Calculated properties

r2SCAN-D4//ωB97X-D3(BJ) gives the homogeneous gas-phase protolytic reaction between WO(CH3O)2Cl2 and CH3OH producing WO(CH3O)3Cl and HCl (remark: the same calculation in ωB97M-V missed its lab check on activation energies; the saddle lies below the separated products) an activation enthalpy at 298 K relative to the separated reactants on the singlet surface of -19.8 kJ mol⁻¹. RPBE ΔSCF on r2SCAN+rVV10 geometries predicts that an N atom (bonded to H, and to 3 Mo of the surface) of intact adsorbed NH on bare Mo(110) surface (adsorbate coverage of 0.89 per nm²) (remark: not checked against measurements) has a shift in N 1s core ionisation energy (binding energy plus adsorbate-free surface work function) relative to nitrogen attached to 3 H in NH3 gas of -3.75 eV. HSE06 on r2SCAN geometries predicts that an O atom (bonded to 3 In; 3.01 Å from the defect) at interstitial H (charge +1; as a hydroxyl; nearest metals In at 2.6 Å, In at 2.8 Å, In at 2.9 Å, In at 2.9 Å and In at 3.1 Å) in amorphous indium zinc oxide with an atomic In:Zn ratio of 5:1 (remark: such values missed their lab check; a learned potential made the glass) has a ¹⁷O quadrupolar coupling constant C_Q of 5.90 MHz. r2SCAN gives an In atom (neighbours O at 2.05, 2.06, 2.08, 2.12 and 2.57 Å; nearest metal In at 3.04 Å; 2.8 Å from the defect) at an O vacancy with one H 2.8 Å away (charge 0; as H on metal; the missing O was bonded to 1 In and 2 Ga; the metals nearest to the vacant site are Ga at 2.1 Å, In at 2.2 Å, Ga at 2.6 Å, In at 2.8 Å and Ga at 3.2 Å) in amorphous indium gallium oxide with an atomic In:Ga ratio of 1:5 (remark: not checked against measurements; a learned potential made the glass; this method's Ga and In couplings were 30 to 70% too small in two measured radicals; the isotropic part lacks core polarization; this form is never the stable one in HSE06) an A_iso(¹¹⁵In) of 640 MHz, a ¹¹⁵In A-tensor principal value (smallest by absolute value) of 616 MHz, a ¹¹⁵In hyperfine interaction along the principal axis of second-strongest coupling of 622 MHz and a principal value of A(¹¹⁵In) with the largest magnitude of 682 MHz. HSE06 gives interstitial K in wurtzite BeO in P63mc a nearest-neighbor K-O distance (charge state +1) of 2.11 angstrom and a nearest-neighbor K-O distance (charge state 0) of 2.11 angstrom. optB88-vdW on rev-vdW-DF2 geometries gives an ordered monolayer of the phosphonic acid C11H26NO3P (R-PO(OH)2 → RPO3H* + H*, R = 11-aminoundecyl, H* on a surface anion) on adsorbate-free rutile-type TiO2(110) (remark: this kind of calculation missed its lab check; sensitive to the slab's thickness; at one density or more, not every molecule is bonded to the surface; at one density or more, protons moved, so the layer isn't quite the equation's product) a grafting density giving the lowest per-molecule energy (of 2.61, 3.49 and 5.23) of 2.61 molecules/nm². rev-vdW-DF2 gives the band of the Hf-O stretch of OH bonded to Hf (mixed with the bend of OH bonded to Hf; the 2nd highest in wavenumber of 3 such; one mode per cell) at the reacting site before the step Hf-O-H* + TiCl4 → Hf-O-TiCl3* + HCl (earlier: HfCl4 binds at O-H and loses Cl as HCl, then H2O replaces the grafted group's Cl with OH, releasing HCl (three times)) on α-cristobalite SiO2(101) slab bearing 4.9 single silanols (≡Si-OH) per square nanometer of surface (cell area 1.6 nm²) (remark: not checked against measurements; less sure, as it couples to atoms that were held) an IR band intensity per simulation cell (electric field along the surface normal) of 0.7 km/mol. r2SCAN gives an O atom (bonded to 3 In at 2.03 to 2.16 Å) in amorphous indium gallium oxide with an atomic In:Ga ratio of 3:1 (melt-quench model no. 6, without defects) (remark: such values missed their lab check; a learned potential made the glass) a ¹⁷O quadrupolar coupling constant C_Q of 5.89 MHz and a η_Q of 0.30. LDA on r2SCAN+rVV10 geometries gives a freestanding (111)-oriented Hf0.5Zr0.5O2 thin film 6 cation layers thick, cut from the ferroelectric orthorhombic Pca2_1 phase (polar axis c, Hf and Zr in alternate planes, with 1 × (OH⁻ added on the positive face and H⁺ added on the negative face), doped with 1 Ge for Hf per 45 Å² cell, dopants in the outermost cation layer at the polarization's negative face) (remark: not checked against measurements; includes a lasting rearrangement of the host) an energy to incorporate germanium from rutile-structured GeO2 while expelling monoclinic HfO2 of 0.544 eV per Ge. HSE06 predicts that gallium vacancy near the heterointerface of pseudomorphic Al0.25Ga0.75N grown on GaN(0001) (GaN side of interface 2, the N-face (000-1) of GaN facing Al0.25Ga0.75N, 4.2 Å in, 4 N neighbours) (remark: one site in one model; a metastable level; the defect moves or rebonds away from this site; a broken-symmetry spin state; this method missed its lab check; includes rebonding) has a vertical charge transition level above the GaN VBM (charge +2 → +1) of 2.00 eV, an E_relax after vertical transition (+2 → +1) of 1.05 eV and a ΔQ between the relaxed geometries of charge states +2 and +1 of 12.0 amu^½ Å. r2SCAN+rVV10 predicts that the reaction In-O + HF → In-F + H-O of one molecule with one In-O bond in InGaZnO4 (amorphous) (typical In–O bond of 2.26 Å, with 6 O around the attacked In and 2 Zn plus 2 In on the leaving O, at angles of 90°, 99° and 132° to the bond, after reaction) (remark: a learned potential made the glass; other bonds change too; the molecule falls apart with no barrier) has an In–O distance for the scissile bond (attacked to departing atom) of 3.24 angstrom, a distance between the attacked In and the F of the molecule of 2.10 angstrom, an internuclear distance r from the transferred H to the F of the attacking molecule of 3.31 angstrom and a leaving O–transferred H separation of 0.98 angstrom. HSE06 gives a complex of an interstitial hydrogen atom and an interstitial hydrogen atom in hexagonal GeO2 (charge +1, spin 1/2, about C1 symmetry, nucleus: O with 2 Ge at 1.73 to 1.74 Å, 1.74 Å from the atom with the most spin) (remark: this charge is never the stable one) an integrated p spin density inside the atomic PAW sphere of 0.031 electrons. PBEsol ΔSCF on r2SCAN+rVV10 geometries predicts that a surface W atom (bonded to H and 10 W; level with the adsorbate-free surface's top heavy atom; one of 2 alike) beside the adsorbed product of the step AlHMe2 → AlMe2* + H* on bare W(110) surface (adsorbate coverage of 0.88 per nm²) (remark: its lab check passed, but had no case like this; the product may have lower forms) has a binding energy of the W 4f7/2 photoemission line (zero at the Fermi level, calibrated using one measured line) of 31.21 eV and a binding energy offset of the tungsten 4f7/2 photoemission peak from the substrate's own peak of -0.18 eV. HSE06 ΔSCF predicts that a Ge atom (bonded to 4 Ge at 2.48 to 2.59 Å; 1.3 Å into the Ge from the interface) in a stack of GeO2 on (001) germanium (remark: atoms' shifts narrowly missed their lab check; one small model of the interface) has a core-level shift (CLS) of Ge 2p from its mean binding energy at interior sites of the germanium layer of 0.25 eV. PBEsol on rescaled r2SCAN geometries predicts that an unsupported nanowire of diameter 0.87 nm with its axis along [100], made of Ru2Si in Pnma, orthorhombic (wire stoichiometry Ru16Si8, 24 atoms in the 1D unit cell) (remark: partly reconstructed from the ideal cut) has a density of states at the Fermi level of 0.664 states/(eV atom). r2SCAN predicts that Zr-doped rocksalt ZnO with Zr on 2.08% of cation sites and charge-compensating cation vacancies on 2.08% (zero stress, one Zn46ZrO48 special quasirandom structure (SQS)) (remark: the same calculation in r2SCAN+rVV10 missed its lab check) has a relative energy with respect to the wurtzite phase of 164.6 meV per formula unit.